Task: estimate the DFT (PBEsol) result for Li2UTe3 in C2/m.
Answer: mean distance d_avg of the 6 nearest atoms from the Te site 2.988 Å

Q: What does r2SCAN meta-GGA give for Pb2SnHgTe4 (lead tin mercury telluride) in P2/m?
A: The mean distance d_avg of the 6 nearest atoms from the Te site is 3.193 Å.

Task: estimate the r2SCAN meta-GGA result for Sc4SiGeTe2 in P2/m.
Answer: mean distance d_avg of the 6 nearest atoms from the Te site 2.997 Å

Q: What does DFT (PBEsol) give for LiNaBi2Te4 (lithium sodium bismuth telluride) in P2/m?
A: The mean distance d_avg of the 6 nearest atoms from the Te site is 3.120 Å.